Within r²SCAN+rVV10+SOC, a 2D sheet of monoclinic NbS3SeW (space group P2_1/m, monoclinic) (1L nanosheet) (remark: doubtful) is found to have a work function of 6.02 eV.

Within r²SCAN+SOC, the (001) surface of Au3Cu2 (space group C2/m) (4.5 Å film) (remark: doubtful: the k-mesh, or the interpolation on it, may be too coarse) is found to have a work function of 4.71 eV.

A v_Se (q = 0) center (site 3 of 3) in monoclinic CLa4Se3 (space group P2/c, monoclinic) (supercell size: 32 atoms) was studied in r²SCAN, where its density of states within about 0.4 eV of the Fermi level equals 0.454 states/eV per atom.

The (010) surface of Sc2InAl2N5 (space group Imm2) (4.4 Å film) was studied in GGA-PBEsol, where its surface energy equals 1.06 J/m².

the rhombohedral Ni2Se3 (0001) surface (space group R-3c, rhombohedral) (5.2 Å thick) was studied in HSE (remark: doubtful: the cells may be in different spin or electronic states, so their differences needn't come from the stated change), where its net moment equals 0.28 μB per atom.

Within mBEEF, orthorhombic Ge5Sc10Ta (space group Amm2, orthorhombic) (pair in the far arrangement) is found to have a density of states within about 0.4 eV of the Fermi level of 0.725 states/eV per atom.

Within r²SCAN, an Al_Mg center in tetragonal BeMgO4Zn2 (space group I-42m, tetragonal) (1 out of 4) is found to have a reflectance at 589 nm of 1.111 %, a refractive index at 589 nm of 1.231, an extinction coefficient at 589 nm of 0.045, a refractive index at 193 nm of 1.944 and an extinction coefficient at 193 nm of 0.397.

tetragonal Ag3Mg2Sc2Zn (space group P-4m2, tetragonal) was studied in r²SCAN+D3(BJ), where its density of states within about 0.4 eV of the Fermi level equals 0.535 states/eV per atom.

Within OFR2, tetragonal AgMgSn (space group I4/mmm, tetragonal) (remark: doubtful) is found to have a density of states within about 0.2 eV of the Fermi level of 0.384 states/eV per atom.

Pb4STe3 (space group C2/m) was studied in GGA-PBEsol, where its energy of formation equals -0.40 eV per atom.

The (11-20) surface of HgZnS2 (space group R3m) (4.0 Å film) was studied in LDA, where its electron affinity equals 3.94 eV.

Within PET-OMat-S (machine-learned potential), a v_N (q = 0) center (site 1 of 3) in monoclinic CN6Zr7 (space group C2/m, monoclinic) (42 atoms per supercell, pure elements as reference) is found to have a defect formation energy of 3.29 eV.

the monoclinic Au2ORb4 (010) surface (space group C2/m, monoclinic) (6.5 Å thick) was studied in HSE, where its ionization potential equals 3.47 eV.

Within GGA-PBEsol, a Sn_i (q = 0) center in triclinic ordered Sn0.25Ge0.75Se0.125Te0.875 (space group P1, triclinic) (supercell size: 32 atoms) is found to have a largest shift of a host atom of 2.959 Å.

Within HSE, the (110) surface of CoAgCu4 (space group P4mm) (7.3 Å film) is found to have a net moment of 0.33 μB per atom.

orthorhombic GeTaTe4 (space group Cmc2_1, orthorhombic) was studied in MS-PBEl (remark: doubtful: it includes the strain energy of another functional's geometry), where its energy of formation equals -0.19 eV per atom.

A Zn_Au center in tetragonal AuBa2Ca (space group P4/mmm, tetragonal) (1 out of 8) was studied in PET-OMat-S (machine-learned potential), where its substitution energy equals 1.08 eV.

A v_Tl (q = 0) center (4-fold site) in orthorhombic O3SnTl2 (space group Pnma, orthorhombic) (48 atoms per supercell, pure elements as reference) was studied in GGA-PBEsol, where its defect formation energy equals 1.44 eV.

Within SCAN+rVV10, WZnAl2 (space group I-4m2) is found to have a density of states within about 0.2 eV of the Fermi level of 0.115 states/eV per atom.

Within HSEsol, the orthorhombic ordered Ba0.5Ca0.5O (010) surface (space group Pnma, orthorhombic) (3.7 Å thick) is found to have an ionization potential of 3.13 eV.

Within GGA-PBEsol, the orthorhombic CoPS (110) surface (space group Pmn2_1, orthorhombic) (13.3 Å thick) is found to have a work function of 4.98 eV.

the monoclinic HfO6PbSr2 (010) surface (space group P2_1/c, monoclinic) (11.8 Å thick) was studied in vdW-DF-C09, where its ionization potential equals 5.94 eV.

A v_Cd (q = 0) center in tetragonal CdHgMgTe3 (space group P-4m2, tetragonal) (supercell size: 24 atoms) was studied in vdW-DF2 (remark: doubtful), where its net spin moment of the cell equals 0.245 μB and its largest spin moment on one atom equals 0.083 μB.

the monoclinic Mo8TaW2 (110) surface (space group C2/m, monoclinic) (8.3 Å thick) was studied in r²SCAN, where its surface energy equals 3.44 J/m².

A slab cut parallel to the (001) plane of AsFe (≈9-Å-thick layer) was studied in HSE (remark: not the ground state), where its density of states within about 0.2 eV of the Fermi level equals 0.197 states/eV per atom, its spin polarisation near the Fermi level equals 56.58 % and its largest spin moment on one atom equals 2.885 μB.

Within GGA-PBEsol, rhombohedral ordered Ga0.875Al0.125P0.25Sb0.75 (space group R3m, rhombohedral) is found to have an elastic constant C33 of 116.2 GPa, an elastic constant C44 of 29.56 GPa, a Poisson's ratio (Hill average) of 0.261 and a Vickers hardness (empirical estimate) of 4.885 GPa.

The (10-10) surface of Cs2LiCrBr6 (space group P-3m1) (6.4 Å film) was studied in PBEsol+SOC, where its largest spin moment on one atom equals 2.918 μB and its largest orbital moment on one atom, in size equals 0.022 μB.

the orthorhombic Ag5Cu (010) surface (space group Amm2, orthorhombic) (7.0 Å thick) was studied in MEAM (force field), where its surface energy equals 0.93 J/m².

Hf2TiCu4Si4 (space group Immm) was studied in r²SCAN, where its density of states within about 0.4 eV of the Fermi level equals 0.408 states/eV per atom and its energy of mixing from Hf3Cu4Si4 and Ti3Cu4Si4 in the Immm structure equals 9.202 meV/atom.

B substituting for N (site 1 of 2) in Ti2NbMo3N6 (space group R3) (1 in 24) was studied in PET-OMat-S (machine-learned potential), where its substitution energy equals 2.05 eV.

Within GGA-PBEsol, a H_i (q = 0) center in trigonal CsF6HgRb (space group P3m1, trigonal) (27 atoms per supercell, pure elements as reference) is found to have a defect formation energy of -3.33 eV.

An I_Cl center in tetragonal Br2Cl4Cs2Sn (space group I4/mmm, tetragonal) (1 out of 16) was studied in optB88-vdW (remark: doubtful), where its calculated widest gap near the Fermi level equals 2.259 eV.